{"formula": "bare Ru(0001) surface", "case": "H2 adsorbed on a full inhibitor layer of bis(dimethylamino)dimethylsilane (bound by SiMe2(NMe2)2 → SiC6H17N2* + ½ H2; 1.9 per nm²), supercell area of 1.57 nm²", "xc": "rev-vdW-DF2//r2SCAN+rVV10", "remark": "r2SCAN+rVV10 missed its lab check on layers' densities and losses; the reference surface relaxed to a lower form", "molecular adsorption energy, E(surface + molecule) − E(surface) − E(molecule) [eV]": -0.05}
{"formula": "(101)-oriented α-cristobalite SiO2 capped with 4.9 Cl atoms per nm² of surface", "case": "tricarbonyl(trimethylenemethane)ruthenium adsorbed, supercell area of 1.63 nm²", "xc": "rev-vdW-DF2//r2SCAN+rVV10", "remark": "not checked against measurements", "molecular adsorption energy, E(surface + molecule) − E(surface) − E(molecule) [eV]": -0.37}
{"formula": "OH-terminated amorphous Al2O3 (7.2 OH nm⁻²)", "case": "Mo(C6H6)2 adsorbed on a full inhibitor layer of bis(dimethylamino)dimethylsilane (bound by SiMe2(NMe2)2 + H* → SiC4H12N* + C2H7N; 1.8 per nm²), less one molecule per cell,, supercell area of 1.11 nm²", "xc": "optB88-vdW//r2SCAN+rVV10", "remark": "not checked against measurements; a structure isn't fully relaxed; one patch of a glass that a learned potential made; the slab has a lower form", "molecular adsorption energy, E(surface + molecule) − E(surface) − E(molecule) [eV]": -1.23}
{"formula": "OH-terminated amorphous TiO2 (4.1 OH nm⁻²)", "case": "tricarbonyl(trimethylenemethane)ruthenium adsorbed on a full inhibitor layer of acetic acid (bound by AcOH + OH* → C2H3O2* + H2O; 4.1 per nm²), supercell area of 1.46 nm²", "xc": "r2SCAN+rVV10", "remark": "not checked against measurements; one patch of a glass that a learned potential made", "molecular adsorption energy, E(surface + molecule) − E(surface) − E(molecule) [eV]": -0.79}
{"formula": "OH-terminated amorphous HfO2 (6.7 OH nm⁻²)", "case": "tetrakis(tert-butoxo)hafnium adsorbed on a full inhibitor layer of butanethiol (bound by BuSH + OH* → C4H9S* + H2O; 3.3 per nm²), supercell area of 1.19 nm²", "xc": "r2SCAN+rVV10", "remark": "not checked against measurements; crowded by its periodic images; one patch of a glass that a learned potential made", "molecular adsorption energy, E(surface + molecule) − E(surface) − E(molecule) [eV]": -1.06}
{"formula": "a-Si3N4 with an areal density of 4.3 per nm² for NH2 and 4.3 per nm² for NH", "case": "Mo(CO)6 adsorbed on a full inhibitor layer of methanesulfonic acid (bound by MeSO3H + NH2* → CH3SO3* + NH3; 3.4 per nm²), supercell area of 1.16 nm²", "xc": "optB88-vdW//r2SCAN+rVV10", "remark": "not checked against measurements; one patch of a glass that a learned potential made; the slab has a lower form", "molecular adsorption energy, E(surface + molecule) − E(surface) − E(molecule) [eV]": -0.79}
{"formula": "bare W(110) surface", "case": "tetrakis(tert-butoxo)hafnium adsorbed on a full inhibitor layer of trimethoxy(propyl)silane (bound by Si(nPr)(OMe)3 → SiC5H13O2* + CH2O* + ½ H2; 2.0 per nm²), supercell area of 1.48 nm²", "xc": "rev-vdW-DF2//r2SCAN+rVV10", "remark": "not checked against measurements", "molecular adsorption energy, E(surface + molecule) − E(surface) − E(molecule) [eV]": -0.90}
{"formula": "pristine TiN(100)", "case": "H2O adsorbed on a full inhibitor layer of acetic acid (bound by AcOH → C2H3O2* + ½ H2; 5.6 per nm²), supercell area of 1.78 nm²", "xc": "rev-vdW-DF2//r2SCAN+rVV10", "remark": "r2SCAN+rVV10 missed its lab check on layers' densities and losses", "molecular adsorption energy, E(surface + molecule) − E(surface) − E(molecule) [eV]": -0.64}
{"formula": "bare Mo(110) surface", "case": "MoO2Cl2 adsorbed on a full inhibitor layer of acetylacetone (enol) (bound by Hacac → C5H7O2* + ½ H2; 3.3 per nm²), supercell area of 1.54 nm²", "xc": "optB88-vdW//r2SCAN+rVV10", "remark": "not checked against measurements; the adsorbed precursor is ionized, so this holds only at about one per cell", "molecular adsorption energy, E(surface + molecule) − E(surface) − E(molecule) [eV]": -0.83}
{"formula": "bare Cu(111) surface", "case": "RuO4 adsorbed on a full inhibitor layer of methanethiol (bound by MeSH → CH3S* + ½ H2; 6.1 per nm²), less one molecule per cell,, supercell area of 1.48 nm²", "xc": "rev-vdW-DF2//r2SCAN+rVV10", "remark": "not checked against measurements; the inhibitors move aside, over an unknown barrier", "molecular adsorption energy, E(surface + molecule) − E(surface) − E(molecule) [eV]": -2.25}
{"formula": "amorphous Si2N2O with surface coverages of 1.7 nm⁻² for NH2, 3.4 nm⁻² for OH and 3.4 nm⁻² for NH", "case": "bis(ethylcyclopentadienyl)ruthenium adsorbed, supercell area of 1.18 nm²", "xc": "optB88-vdW//r2SCAN+rVV10", "remark": "not checked against measurements; one patch of a glass that a learned potential made; the slab has a lower form", "molecular adsorption energy, E(surface + molecule) − E(surface) − E(molecule) [eV]": -1.14}